DFT results

Crystal, Symmetry, System, Functional, Remark, Result
reaction Ru(CH2C(CH)CH2)(cymene)* → Ru(cymene)* + CH2C(CH)CH2* on Ru(0001), -, cymene: p-cymene, harmonic transition-state theory on r2SCAN+rVV10//rev-vdW-DF2, the same calculation in rev-vdW-DF2 missed its lab check on barriers, "base-10 logarithm of the forward reaction rate constant in s⁻¹ at 200 °C 9.0; base-10 logarithm of the forward reaction rate constant in s⁻¹ at 300 °C 9.7; base-10 logarithm of the forward reaction rate constant in s⁻¹ at 400 °C 10.2; log10 of the reverse rate constant in s⁻¹ at 300 °C, per site at unit coverages 9.4"
cubic MgO, "Fm-3m, No. 225", "Au atom occupying a Mg lattice site (Au(Mg)), ground-state configuration in each charge state", DD-r2SCAN, not checked against measurements, "diagonal component of the isotropic elastic dipole tensor, P_11 = P_22 = P_33 (charge state -1, E_F at VBM, positive for lattice expansion) 16.4 eV"
"bond-breaking step HCOOH* → HCOO* + H* on fluorine-precovered molybdenum (110), 10.7 F nm⁻²", -, supercell area of 1.12 nm², harmonic transition-state theory on rev-vdW-DF2, "this method missed its lab check on clean surfaces' barriers; the layer rearranges into a higher form than its reference, and a lower one may exist; the layer has a lower arrangement that the search missed; the barrier may be too high, as the path starts above the reactants' lowest state", "base-10 logarithm of the forward reaction rate constant in s⁻¹ at 200 °C 6.3; base-10 logarithm of the forward reaction rate constant in s⁻¹ at 300 °C 7.6; base-10 logarithm of the forward reaction rate constant in s⁻¹ at 400 °C 8.6; log10 of the reverse rate constant in s⁻¹ at 300 °C, per site at unit coverages -1.8"
gas-phase reaction WF(OH)5 → W(OH)5 + F, -, -, PBE0-D3(BJ), -, W-F bond length to the leaving ligand in the reactant 1.899 angstrom; total WMBO to the leaving ligand 0.66; relaxed force constant (1/compliance constant) of the scissile bond 327 N/m; net charge on the dissociating ligand in the undissociated reactant from Bader analysis -0.68 e; vertical electronic dissociation energy (unrelaxed fragments) 548 kJ/mol
monoclinic P21/c HfO2 with uncompensated V_O on 1.56% of the O sites, -, "lattice-matched to the (001) plane of the polar phase at -2% biaxial strain, in its own lowest-energy orientation, Hf32O63 supercell", r2SCAN+rVV10, -, β 98.0 deg; unit-cell volume per cation site 33.18 Å3; mean in-plane stress (tensile positive) -10.1 GPa
Si(111) with one H bonded to every outermost Si atom, -, "etch step (*Si)SiH2F + HF(g) → *SiH + SiH2F2(g) (HF breaking the last Si-Si back bond), 1.15 nm² supercell", r2SCAN+rVV10, -, "Si-F separation at the saddle point (bond formed in the reaction) 1.95 angstrom; Si-H separation at the saddle point (bond formed in the reaction) 1.78 angstrom; F-H separation at the saddle point (bond broken in the reaction) 1.23 angstrom; Si–Si distance at the saddle point, bond broken by the reaction 2.63 angstrom; lower bound on the imaginary-mode wavenumber of the transition state 988 cm^-1"
α-cristobalite SiO2(101) with 4.9 single silanols per nm², -, "recoil ejection of Si(OH) from the surface, kick along the outward normal to the group Si(OH) as a whole, which has 3 Si-O bonds to the surface and whose Si lies 1.59 Å below the highest atom, 1.63 nm² cell at 0 K", HSE06 on r2SCAN geometries, not checked against measurements, energy required to fully detach neutral Si(OH) without re-optimisation of either fragment 16.00 eV
"amorphous mixed oxide of indium, gallium and zinc in the atomic proportions 2:1:2", -, "In atom (bonded to 5 O; 3.22 Å from the defect) at an O vacancy holding one H (charge +1; as H on metal; the missing O was bonded to 3 In and 1 Zn; nearest metals Zn at 1.8 Å, In at 2.2 Å, In at 2.4 Å, In at 2.6 Å and In at 3.2 Å)", r²SCAN, "not checked against measurements; a learned potential made the glass; without the cell's charged background, about 0.2 eV higher per unit of positive charge; with the core hole its sign may differ", "In 1s binding energy shift without final-state effects, relative to the In average in the defect-free film -0.07 eV; ΔE_B(In 1s, initial state) with respect to the same site in the defect-free cell 0.13 eV"
monoclinic InGaZnO4, "P2/m, No. 10", "Hf-Li pair (Hf(In)–Li(Zn)), ordered cation distribution, stable (not metastable) configuration for each charge state", DD-r2SCAN, the pair may not be bound; not checked against measurements, (+2/+1) CTL above the VBM 0.69 eV; pressure coefficient of the (+2/+1) transition level relative to the valence band maximum -27 meV/GPa; pressure coefficient of the depth of the (+2/+1) charge transition level below the conduction band edge 50 meV/GPa
gas-phase dissociative electron attachment e⁻ + SiCl2(NEtMe) → SiCl(NEtMe) + Cl⁻, -, -, ωB97M-V//ωB97X-D3(BJ), not checked against measurements, 0 K thermochemical limit for the reaction -1.00 eV
amorphous In-Ga-Zn oxide (In:Ga:Zn = 2:1:1), -, "In atom (bonded to 6 O at 2.12 to 2.31 Å), defect-free, quenched sample 6", r²SCAN, "such values missed their lab check, which had only other elements; a learned potential made the glass", ¹¹⁵In quadrupole coupling C_Q (eQV_zz/h) 200 MHz; quadrupole asymmetry parameter η 0.29
hexagonal Ti2PbC, "P63/mmc, No. 194", -, PBEsol, not checked against measurements, areal ballistic conductance for transport normal to the (0001) plane 0.299 ×10¹⁵ S/m²; areal ballistic conductance for transport normal to the (10-10) plane 0.683 ×10¹⁵ S/m²; areal ballistic conductance for transport normal to the (11-20) plane 0.682 ×10¹⁵ S/m²; areal ballistic conductance for transport normal to the (10-11) plane 0.678 ×10¹⁵ S/m²; average Sharvin conductance per unit area over all plane orientations 0.589 ×10¹⁵ S/m²
baddeleyite-type HfO2, -, "H at an interstitial site (H(i)), charge 0, spin 1/2, about C1 symmetry, nucleus: O with 1 H at 1.80 Å and 3 Hf at 2.07 to 2.15 Å, 1.8 Å from the atom with the most spin", DD-PBE0 on HSE06 geometries, this charge is never the stable one, ¹⁷O A_iso -73.3 MHz; anisotropic part b of the ¹⁷O hyperfine interaction (A∥ = a_iso + 2b) -23.2 MHz; electric quadrupole interaction constant eQV_zz/h of O-17 1.19 MHz; spin-up minus spin-down electron count in the atom's Voronoi cell 0.139 electrons
4H-SiC, -, "Ti atom occupying a Si lattice site (Ti(Si)), Wyckoff 2a site, 4-fold coordinated by C, mean neighbour distance 1.88 Å", DD-RSH-CAM, -, "shortest Ti–C bond length, q = 0 1.99 angstrom; Δr(Ti) from the lattice site, q = 0 0.05 angstrom; shortest Ti–C bond length, q = -1 2.05 angstrom; Δr(Ti) from the lattice site, q = -1 0.08 angstrom"
substitutional fluorine impurity (F_O) in amorphous In-Ga-Zn-O of composition In:Ga:Zn = 1:4:1, -, "charge +1, as a fluoride ion, with F bonded to Ga at 1.92 Å, Ga at 1.96 Å, Zn at 2.42 Å", r²SCAN, a learned potential made the glass, highest harmonic vibrational frequency of the defect atoms (host fixed) 416 cm^-1; Bader charge of that F -0.78 e
gas-phase dissociative electron attachment e⁻ + RhMe2 → RhMe + CH3⁻, -, -, ωB97M-V//ωB97X-D3(BJ), not checked against measurements; a ground state's spin is unsure, 0 K thermochemical limit for the reaction 2.27 eV
additional gallium atom in an a-C:H matrix with 36 atomic percent hydrogen, -, "lowest-energy site per supercell, averaged over supercells", HSE06 on r2SCAN geometries, not checked against measurements; the glass is a bond-switching model; charge or spin leaves the guest in some cells, (+1/0) CTL above the VBM 0.92 eV
orthorhombic LaNi2In, "Pmma, No. 51", "geometry optimized at the r²SCAN level, axis convention b < a < c", PBEsol, -, "resistivity–mean free path product for transport along a, constant-λ approximation 16.7 ×10⁻¹⁶ Ω m²; b-axis ρ₀λ figure of merit in the constant-mean-free-path approximation 16.0 ×10⁻¹⁶ Ω m²; ρ₀λ product along c (constant mean free path approximation) 21.2 ×10⁻¹⁶ Ω m²; resistivity-mean free path product ρλ in the constant-λ approximation (from the orientationally averaged conductivity) 17.7 ×10⁻¹⁶ Ω m²"
interstitial H near the a-HfO2/a-InGaZn4O7 interface, -, "site in a-HfO2 at 5.8 Å from interface no. 2, bound to 1 O in the +1 state and to 2 Hf in the -1 state", r²SCAN, one site in one model; one charge is only metastable; its depth differs with its charge; the same calculation in HSE06 missed its lab check, "E_t − E_v (+1/0), a-InGaZn4O7 4.84 eV; E_t − E_v (+1/-1), a-InGaZn4O7 3.05 eV"
trigonal Cu2Al3, "P-3m1, No. 164", Cu vacancy (V(Cu)), PBEsol + dilute-defect thermodynamics, the same calculation in r2SCAN missed its lab check on diffusion in compounds, Arrhenius formation energy at 300 °C at exact stoichiometry 0.22 eV; apparent activation energy of defect formation at 300 °C for a 0.2 at.% Al excess 0.19 eV; apparent activation energy of defect formation at 300 °C for a 0.2 at.% Cu excess 0.25 eV
cubic NiAl, "Pm-3m, No. 221", "Ru_Al at the (112) APB, one half-crystal displaced by 1/2[11-1] relative to the other", PBEsol on r2SCAN geometries, "not checked against measurements; may be too low, as whole planes slid", segregation energy at the site closest to the fault plane (negative = bound) -0.874 eV
the reaction CH2NCH* → CH2NC* + H* on Mo/N-terminated β-Mo2N(001), -, -, rev-vdW-DF2, not checked against measurements; the program warned about an electronic state, ΔE of reaction with adsorbates at infinite separation 0.14 eV
amorphous Si3N4 with 4.3 NH2 and 4.3 NH per nm², -, "reaction [C6H4N3]* + Ru(tmm)(CO)3 → [C6H4N3]Ru(tmm)(CO)2* + CO (Ru(tmm)(CO)3 = tricarbonyl(trimethylenemethane)ruthenium) at a full inhibitor layer of benzotriazole (bound by benzotriazole + NH2* → C6H4N3* + NH3; 3.4 per nm²), 1.16 nm² cell, gas at 10 Pa", transition-state theory on optB88-vdW//r2SCAN+rVV10, "not checked against measurements; from a constrained structure, not a true saddle; its edge-sharing tetrahedra may be unusually reactive; one patch of a glass that a learned potential made; the final products' energy is unknown; the slab has a lower form; with estimated vibrations", "log10 of the net turnover frequency in s⁻¹ at 150 °C, neglecting competing reactions -38.5; log10 of the net turnover frequency in s⁻¹ at 250 °C, neglecting competing reactions -31.2; log10 of the net turnover frequency in s⁻¹ at 350 °C, neglecting competing reactions -26.2"
adsorbate-free Cu (111) facet, -, "Cl atom (bonded to Sb) of intact adsorbed SbCl3, θ = 1.14 nm⁻²", r2SCAN on r2SCAN+rVV10 geometries, "at best metastable, as a reacted form is lower; a charge-transfer final state, so the main line may lie higher", q_Bader(Cl) with the core hole (hole charge included) 0.01 e; gain in QTAIM electron population of the adsorbate due to the core hole (exaggerates the charge transfer) 0.82
bixbyite In2O3, -, "O-O pair (O(i)–O(i)), charge +1, spin 1/2, about C1 symmetry, nucleus: O with 1 O at 1.33 Å and 2 In at 2.20 to 2.31 Å, part of the defect and with the most spin", HSE06, -, ¹⁷O A-tensor eigenvalue of smallest magnitude 49.0 MHz; ¹⁷O A-tensor eigenvalue of intermediate magnitude 51.6 MHz; ¹⁷O HFC principal value A_ii (greatest in magnitude) -251 MHz; core-polarization contribution to the ¹⁷O isotropic hyperfine coupling constant 84.0 MHz
silicon nitride wet-etch step in which H2O cleaves the Si-N bond of the model cluster SiH(OH)2-NHSiH3 in aqueous solution, -, "in neat water with 3 additional explicit waters, direct route without adduct formation", LC-ωPBE-D3(BJ)/SMD//B3LYP-D4, this method missed its lab check; the change with temperature is unreliable; ωB97M-V's Si-N barriers are far below those from measured etch rates, base-10 logarithm of the per-bond Eyring rate (s⁻¹) in neat water at 80 °C -0.6; base-10 logarithm of the per-bond Eyring rate (s⁻¹) in neat water at 160 °C 0.5
the gas-phase reaction NbBr5 → NbBr4 + Br, -, -, ωB97M-V//PBE0-D3(BJ), "not checked against measurements; unsure, as CCSD(T) disagrees", ΔH_diss(298 K) of the bond 180.8 kJ/mol; G(products) − G(reactants) at 298 K and 1 bar 138 kJ/mol; G(products) − G(reactants) at 500 K and 1 bar 109 kJ/mol; G(products) − G(reactants) at 700 K and 1 bar 81 kJ/mol
substitutional Ag at the Cu site 1.0 Å below the Al-terminated θ-CuAl2(001) surface, -, -, RPBE on rescaled rev-vdW-DF2 geometries, the same calculation in rev-vdW-DF2 missed its lab check on pure metals, "energy to replace one copper atom with silver using the elemental solids as reservoirs 0.44 eV; impurity segregation energy, E(this site) − E(same site type 3.5 Å deep) -0.37 eV"
"silver (100) surface, bare before adsorption, with 3.0 × 10¹⁴ Cl atoms/cm² adsorbed", -, "removal of one surface atom as AgCl(g), 1.33 nm² supercell", RPBE//r2SCAN+rVV10, not checked against measurements; an upper bound, "lowest-energy removal cost among the sites examined, any ligands taken off the surface 1.80 eV"
monoclinic (P21/c) ZrO2 with In on 3.12% of the cation sites and Ta on 3.12% of the cation sites, -, "stress-free, one quasi-random Zr30InTaO64 cell", r2SCAN+rVV10, -, "direction-averaged clamped-strain static permittivity 19.9; minimum principal static dielectric constant (clamped, constant strain) 16.2; middle eigenvalue of the static dielectric tensor at fixed strain 21.0; maximum principal value of the clamped static dielectric tensor (constant strain) 22.6"
the gas-phase dissociative electron attachment e⁻ + SiPh(OMe)3 → SiPh(OMe)2 + OCH3⁻, -, -, PBE0-D3(BJ)//ωB97X-D3(BJ), not checked against measurements, 0 K thermochemical limit for the reaction 3.56 eV
gaseous Sn(OH)(Me-amd), -, "name: (N,N'-dimethylacetamidinato)(hydroxo)tin", ωB97M-V//ωB97X-D3(BJ), -, Sn 5p contribution to the orbital occupied by the extra electron in the rearranged anion 90 %; O 2p contribution to the orbital occupied by the extra electron in the rearranged anion 4 %; RMS radius of the excess-electron orbital in the rearranged anion 2.2 angstrom